First-principles data

RPBE//r2SCAN+rVV10 gives the etch step (*O)2SiF2 + HF(g) + NH3(g) → (*O)SiF3 + *OH + NH3(g) (HF breaking the Si-O back bond, with NH3 as the proton's relay) on amorphous SiO₂ with an OH coverage of 4.1 nm⁻² (initial Si site coordination: 2 F at 1.58/1.58 Å + 2 O at 1.59/1.61 Å, A_cell = 1.45 nm²) (remark: not checked against measurements; one patch of a glass that a learned potential made; one site of one small amorphous model; the reference surface relaxed to a lower form; the surface is metastable, as it has a lower form) a reaction energy from the separated reactants to the separated products of -0.14 eV and an energy of the separated products relative to the separated reactants, at the most favourable site found of -0.57 eV.
G0W0@ωB97X-D3(BJ)//ωB97X-D3(BJ) predicts that gaseous RuCl2(CO)2 (name: dicarbonyldichlororuthenium) (remark: not checked against measurements) has an electron binding energy of occupied level 7, numbered downward from the highest with degenerate levels taken together of 13.5 eV, an electron binding energy of occupied level 8, numbered downward from the highest with degenerate levels taken together of 17.0 eV, an electron binding energy of occupied level 9, numbered downward from the highest with degenerate levels taken together of 17.3 eV, an electron binding energy of occupied level 10, numbered downward from the highest with degenerate levels taken together of 17.5 eV, an electron binding energy of occupied level 11, numbered downward from the highest with degenerate levels taken together of 17.8 eV and an electron binding energy of occupied level 12, numbered downward from the highest with degenerate levels taken together of 20.3 eV.
r2SCAN on HSE06 geometries gives N on O's site next to N on O's site in monoclinic ZrO2 (P21/c) (charge +3, spin 1/2, on the O site with 3 Zr at a mean 2.09 Å and the O site with 3 Zr at a mean 2.09 Å, about C1 symmetry, nucleus: O with 4 Zr at 2.10 to 2.39 Å, 2.72 Å from the atom with the most spin) a ¹⁷O C_Q of 0.71 MHz and a spin-up minus spin-down electron count in the atom's Voronoi cell of 0.009 electrons.
HSE06 on r2SCAN+rVV10 geometries gives wurtzite BeO with Mg on 41.7% of the cation sites (stress-free, one quasi-random Be28Mg20O48 cell, lowest unconstrained path found for polarization reversal in 48 formula units) (remark: not checked against measurements; the saddle is unconfirmed) a ferroelectric switching barrier of 21.1 meV per formula unit.
HSE06 on r2SCAN geometries gives an In atom (neighbours O at 2.07, 2.09, 2.16, 2.17 and 2.21 Å; nearest metal Ga at 3.00 Å; 5.84 Å from the defect) at an O vacancy holding one H (charge 0; as H on metal; the missing O was bonded to 1 In, 1 Ga and 1 Zn; nearest metals Ga at 1.7 Å, Zn at 2.2 Å, In at 2.6 Å, Zn at 3.1 Å and Zn at 3.5 Å) in low-density amorphous InGaZnO₄ (5.53 g/cm³) (remark: a learned potential made the glass; this form is never the stable one in HSE06) a s-like net spin within the atom's PAW radius of 0.006 electrons, a p-orbital spin population in the atom's PAW sphere of 0.003 electrons and a n_d↑ − n_d↓ in the atom's PAW sphere of 0.001 electrons.
r2SCAN+rVV10 predicts that W on Hf's site near the interface of amorphous HfO2 on monolayer WSe2 (1.8 Å into the amorphous HfO2 from interface 1, at a site bonded to 5 O) (remark: one site in one model; includes a wider rearrangement of the stack; the same calculation in HSE06 missed its lab check) has a (+2/+1) charge transition level above the VBM of monolayer WSe₂ of 0.38 eV and a (+1/0) charge transition level above the VBM of monolayer WSe₂ of 1.28 eV.
r2SCAN gives a dangling bond on nitrogen bridging two silicon atoms, with chlorine introduced, near the interface of a Si₄O₅N₂ film on (001)-oriented Si (z = 4.5 Å into amorphous Si₄O₅N₂, with z = 0 at interface 2) (remark: one site in one model; shallow levels aren't counted; a lower structure may be missing) a charge state stable for all Fermi levels in the Si band gap of 0.00 e.
PBEsol predicts that Co (P6₃/mmc, no. 194) (under uniaxial tension along [2-1-10], all other stress components relaxed) has an ε_trans along [0001] at ε_axial = +8.8% of -1.6 % and an ε_trans along [0001] at ε_axial = +10% of -2.0 %.
r2SCAN gives an In atom (bonded to 5 O; 3.76 Å from the defect) at interstitial H (charge +1; as a hydroxyl; nearest metals Ga at 2.2 Å, Ga at 2.4 Å, Ga at 2.5 Å, In at 2.9 Å and Ga at 3.3 Å) in a-In-Ga-O (cation ratio In:Ga = 1:2) (remark: such values missed their lab check, which had only other elements; a learned potential made the glass) a ¹¹⁵In nuclear quadrupole coupling constant (C_Q) of 401 MHz and a η (EFG) of 0.61.
LAK on r2SCAN geometries predicts that an In atom (bonded to 5 O; 3.72 Å from the defect) at interstitial H (charge -1; as H on metal; nearest metals In at 1.9 Å, In at 1.9 Å, In at 2.3 Å, In at 3.0 Å and Zn at 3.6 Å) in a-In-Zn-O (cation ratio In:Zn = 5:1) (remark: such values missed their lab check, which had only other elements; a learned potential made the glass; usually not the lowest form at this charge) has a ¹¹⁵In nuclear quadrupole coupling constant (C_Q) of 141 MHz.
HSE06-D3(BJ) on r2SCAN+rVV10 geometries gives monolayer SnSSe on monolayer ZrSe₂, Se-Sn-S from the bottom, in the stacking halfway between AbC AbC and AbC BcA (registry given bottom first, anions in caps, strained to a shared lattice constant a) (remark: not checked against measurements; sensitive to the layer spacing, which this method didn't relax) an E_rel (reference: AbC AbC stacking) of 36.37 meV per unit cell.
r2SCAN predicts that substitutional Cl on Si sites at the MoSi₂(110)/TaN(0001) interface (tetragonal MoSi₂, N-terminated WC-type TaN) (solute on an Si site, 1.1 Å from the interface, 0.71 nm²/solute, 4:9 matched surface cells, rotated 0.1°, TaN strained by 2.8%/2.5%) (remark: not checked against measurements; an idealized interface, with no sites tried inside the TaN; the solute relaxes over 1 Å off that site) has a segregation energy from substitutional solution in the MoSi₂ bulk (negative when the solute is bound) of -2.40 eV.
PBE0-D3(BJ) on r2SCAN+rVV10 geometries predicts that the reaction Zn-O + H2 → Zn-H + H-O of one molecule with one Zn-O bond in amorphous phase of Zn₂SiO₄ (at a representative 2.07 Å Zn–O bond, with the attacked Zn coordinated by 5 O, and the leaving O by 1 Si and 3 Zn at 96°, 117° and 121° to that bond) (remark: a learned potential made the glass; reducing the cations instead may be far more favourable; a higher saddle may lie on the way) has a theoretical E_g (Γ point, TS) of 4.49 eV.
PBEsol ΔSCF on r2SCAN+rVV10 geometries predicts that an O atom (in C5HF6O2; bonded to C, and to Ga of the surface; O-C 1.38 Å, O-surface Ga 1.89 Å) of reacted hexafluoroacetylacetone (enol) (split into C5HF6O2 (on Ga and N) and H (on N)) on pristine GaN(10-10) (areal coverage of 1.01 per square nanometer) (remark: its lab check passed, but had no case like this; other products may be lower) has an O 1s core-level binding energy (CLBE, from the surface's pre-adsorption vacuum level, aligned to one measured peak) of 535.91 eV.
RPBE gives Sn substituting for Ti at the (131) twin boundary in C54 TiSi₂ (solute loading 1.37 atoms nm⁻², a the shortest axis, c the longest) (remark: not checked against measurements) a segregation energy from the same sort of site in bulk TiSi₂ (negative if bound) at the most stable site of -0.49 eV.
LAK on r2SCAN geometries predicts that an In atom (bonded to 5 O and 1 H; to 6 O without the defect; 2.19 Å from the defect) at an O vacancy holding one H (charge -1; as H on metal; the missing O was bonded to 2 In and 1 Ga; nearest metals Ga at 1.9 Å, In at 2.3 Å, In at 2.3 Å, In at 3.3 Å and In at 3.5 Å) in In-Ga-Zn oxide (amorphous, 3:2:1 metal atomic ratio) (remark: such values missed their lab check, which had only other elements; a learned potential made the glass; it may ionize in a larger cell; metals trap two of the electrons, and in HSE06 such forms are almost never as stable as charge +1) has a ¹¹⁵In nuclear quadrupole coupling constant (C_Q) of 169 MHz.